PBEsol predicts that Rb₄SSe (#123) has a static relative permittivity of 6.2.
PBEsol predicts that YAgS₂ (#113) (remark: doubtful) has a static relative permittivity of 17.7.